crystal; symmetry; theory; remark; E_form [eV atom⁻¹]; experiment
Ti2CAs; R-3m; BEEF-vdW; doubtful: it includes the strain energy of another functional's geometry; -0.80; -
UHg2; P6/mmm; LDA; doubtful: it includes the strain energy of another functional's geometry; 0.11; formation enthalpy -3.9 kcal/mol
RuCo4Al5; Cmmm; PET-OMat-S (machine-learned potential); -; -0.62; -
Sc4Pd2AuGa; R-3m; r²SCAN; -; -0.86; -
SnMoSe3Te; Pm; HSE; doubtful: it includes the strain energy of another functional's geometry; -0.17; -
Ga6N3P2As; C222; MACE-MPA-0 (machine-learned potential); -; -0.23; -
ordered CdGeP0.5As1.5; C2; HSE; -; -0.15; -
NbPdGa; I4mm; HSE; doubtful: it includes the strain energy of another functional's geometry; -0.58; -
Nb6WIr; Amm2; PET-OMat-S (machine-learned potential); -; -0.19; -
Mg3La3PdAu2; P-62m; r²SCAN; -; -0.69; -
Bi3SbSe2Te4; Pm; BLYP+D3; doubtful: it includes the strain energy of another functional's geometry; -0.25; -
Ni3Al3Ga; R-3m; GGA-PBEsol; -; -0.51; -
Co5Pt2; C2/m; MACE-MPA-0 (machine-learned potential); -; -0.06; -
MgTa2Se4; Pnnm; SOGGA; -; -0.93; -
ordered CdSe0.125Te0.875; Pmm2; SevenNet-0 (machine-learned potential); -; -0.50; -
Ta3WMo; C2/m; r²SCAN; -; -0.14; -
Fe2CoPt2Ni; P4mm; PET-OMat-S (machine-learned potential); -; -0.11; -
ordered Ba0.75Sr0.25AuSn; C2/m; GGA-PBEsol; -; -0.69; -
V3Mo2Ru; P4/mmm; r²SCAN; -; -0.24; -
HfTiCrSi2; Cmmm; GGA-PBEsol; -; -0.67; -
LaY2Cu; P4/mmm; GGA-PBEsol; -; -0.08; -
ordered Ti2PdSi0.5Ge1.5; Amm2; r2SCAN+SOC; -; -0.68; -
Hf2BN; Cmcm; mBEEF; doubtful: it includes the strain energy of another functional's geometry; -1.28; -
K2PdNiH6; P-3m1; GAM; doubtful: it includes the strain energy of another functional's geometry; -0.05; -
Sc5GeSe5; C2/m; r²SCAN; -; -1.81; -
AgCu8; R-3; r2SCAN+D4; -; 0.06; -
Ra2ScSbO6; Fm-3m; HSE; -; -2.66; -
CaThBr6; Pmma; r2SCAN+rVV10; doubtful: it includes the strain energy of another functional's geometry; -2.29; -
CdZn2STe2; C222; HSE; doubtful: it includes the strain energy of another functional's geometry; -0.47; -
SnSeO5; C2/c; GGA-PBEsol; -; -1.03; -
MgCd2HgSe4; I-42m; HSE; -; -0.81; -
RuCu8Al3; P3m1; HSE; -; -0.19; -